Computed values

r2SCAN run on Ga7Te10 in R32 finished: formation energy E_f of the most favorable swap defect between two different elements = 2.53 eV
r2SCAN run on D019 MoIr₃ finished: formation energy E_f of the most favorable swap defect between two different elements = 1.34 eV
r2SCAN+rVV10 run on Ag1 Ba1 in P6₃/mmc (remark: another defect is cheaper) finished: formation energy E_f of the most favorable swap defect between two different elements = 2.39 eV
r2SCAN run on K1 P3 Zn4 in R3̄m finished: formation energy E_f of the most favorable swap defect between two different elements = 1.78 eV
r2SCAN run on As8 Ni3 Zr4 in P4̄m2 (remark: another defect is cheaper) finished: formation energy E_f of the most favorable swap defect between two different elements = 2.66 eV
r2SCAN+rVV10 run on Tl2Hg3Te4 in C2/c finished: formation energy E_f of the most favorable swap defect between two different elements = 0.65 eV
r2SCAN run on monoclinic Gd₂MoO₆ finished: formation energy E_f of the most favorable swap defect between two different elements = 2.42 eV
r2SCAN run on Cu1 Mn3 Ni12 in P4/mmm finished: formation energy E_f of the most favorable swap defect between two different elements = -0.10 eV
r2SCAN run on Sb2 Sn1 Te3 in P3m1, elements: metals finished: formation energy E_f of the most favorable swap defect between two different elements = 0.11 eV
r2SCAN run on chalcopyrite silver indium ditelluride finished: formation energy E_f of the most favorable swap defect between two different elements = 0.83 eV
r2SCAN run on ZnIn2SnO6 in Ibca, elements: metals finished: formation energy E_f of the most favorable swap defect between two different elements = 0.15 eV
r2SCAN run on Co1 Ga5 U1 in P4/mmm finished: formation energy E_f of the most favorable swap defect between two different elements = 2.44 eV
r2SCAN run on β-lithium metaaluminate, elements: metals finished: formation energy E_f of the most favorable swap defect between two different elements = 2.57 eV
r2SCAN run on CdRuTe4 in P2/m, elements: metals finished: formation energy E_f of the most favorable swap defect between two different elements = 0.76 eV
r2SCAN run on Au1 Se2 Sn3 in I4/mmm finished: formation energy E_f of the most favorable swap defect between two different elements = 0.98 eV
r2SCAN run on Si1 Zn23 Zr6 in Fm3̄m finished: formation energy E_f of the most favorable swap defect between two different elements = 1.69 eV
r2SCAN run on Mn₂As (dimanganese arsenide) in P4/nmm (remark: another defect is cheaper) finished: formation energy E_f of the most favorable swap defect between two different elements = 2.93 eV
r2SCAN run on Al1 Co3 Tc2 in Cmmm finished: formation energy E_f of the most favorable swap defect between two different elements = 0.15 eV
r2SCAN+rVV10 run on Cd1 Ge1 P1 Sb1 in Cc finished: formation energy E_f of the most favorable swap defect between two different elements = 0.87 eV
r2SCAN+rVV10 run on Te3 Tl2 Zr1 in P2₁/m finished: formation energy E_f of the most favorable swap defect between two different elements = 1.71 eV
r2SCAN+rVV10 run on Ba1 Ge1 Se4 Zn1 in Ama2 finished: formation energy E_f of the most favorable swap defect between two different elements = 0.94 eV
r2SCAN run on Al1 Mn1 Y1 in Imma finished: formation energy E_f of the most favorable swap defect between two different elements = 0.12 eV
r2SCAN run on Co2Al3 in P-3m1, elements: metals finished: formation energy E_f of the most favorable swap defect between two different elements = 1.09 eV
r2SCAN run on Al5 Rh3 in Cmmm finished: formation energy E_f of the most favorable swap defect between two different elements = 0.91 eV